Calculated properties

formula  space group  functional  ΘD (elastic) [K]
TiFr2H6  P-3m1  r2SCAN  157.9
Rh2Cr  I4/mmm  HSE12s  509.8